First-principles data

compound  space group  case  method  result
AgMgSr  P4/nmm  (100) slab, t_film = 6.8 Å  DFT (PBEsol)  γ_surf 0.69 J m⁻²
scheelite WSrO4  -  Sc_W, 1 in every 10 substituted  HSE06 hybrid DFT  calculated maximum gap around the Fermi energy 2.596 eV; calculated energy gap between occupied and unoccupied states 2.520 eV; net μ_spin per cell 3 Bohr magnetons; largest local spin magnetic moment μ_spin 0.867 Bohr magnetons